According to r²SCAN, orthorhombic LaHfTaO$_6$ (Pmc2$_1$) has a magnetic moment of 0.00 Bohr magnetons per atom.
According to r²SCAN, triclinic Sr$_7$Cu$_{16}$ZnO$_{24}$ (P1) has a magnetic moment of 0.00 Bohr magnetons per atom.
At the r²SCAN+U level, monoclinic La$_{15}$Cu$_{16}$PdO$_{48}$ (Cm) (remark: the magnetic order is undecided) shows a magnetic moment of 0.01 Bohr magnetons per atom.
At the r²SCAN level, Gd3Be4ScAl4O16 (Pm) (remark: the magnetic order is undecided) shows a magnetic moment of 0.25 Bohr magnetons per atom.